First-principles data

At the transition-state theory on r2SCAN+rVV10 level, the reaction O-H* + Ru(acac)3 → O-Ru(acac)2* + Hacac (Ru(acac)3 = tris(acetylacetonato)ruthenium) at a full inhibitor layer of (dimethylamino)trimethylsilane (bound by SiMe3(NMe2) + H* → SiC3H9* + C2H7N; 2.8 per nm²), less one molecule per cell, on amorphous SiO2 with 4.1 OH per 100 Å² of surface (1.45 nm² cell, gas at 10 Pa) (remark: not checked against measurements; from a constrained structure, not a true saddle; one patch of a glass that a learned potential made; the slab has a lower form; the top may be a constrained point on the way into the layer; with estimated vibrations) shows a log10 of the reverse rate constant in s⁻¹ at 250 °C of 4.9 and a log10 γ (γ = reaction probability per collision) at 250 °C of -18.6.

At the HSE06 on r2SCAN geometries level, an O atom (bonded to 2 Ga and 1 Zn; 3.11 Å from the defect) at an O vacancy holding two H (charge +2; as one H on metal and a hydroxyl; the missing O was bonded to 2 In and 1 Zn; nearest metals In at 2.0 Å, Zn at 2.5 Å, Zn at 2.8 Å, Zn at 3.7 Å and Ga at 4.0 Å) in InGaZnO4 (amorphous, low density, 4.75 g/cm³) (remark: such values missed their lab check; a learned potential made the glass; includes a lasting rearrangement of the glass) shows a ¹⁷O quadrupolar coupling constant C_Q of -4.62 MHz.